Computed values

the 180° (010) wall between ferroelectric domains of Pca21 orthorhombic ZrO2 (with the tetragonal pattern reversed and the polar layers in register, which is locally Pbca, at -3% biaxial strain across the polar axis) was studied in HSE06 on r2SCAN+rVV10 geometries (remark: not checked against measurements), where its areal energy density of the domain wall equals -67.2 mJ/m² and its rigid-wall hopping barrier for one step, O staying in its cation tetrahedron equals 337.6 mJ/m². Within LDA on r2SCAN+rVV10 geometries, the 180° (010) wall between ferroelectric domains of Pca21 orthorhombic Hf0.5Zr0.5O2 (with the tetragonal pattern reversed and the polar layers in register, which is locally Pbca, cations ordered in planes that alternate along c, at +2% biaxial strain across the polar axis) (remark: not checked against measurements) is found to have an areal energy density of the domain wall of 0.2 mJ/m².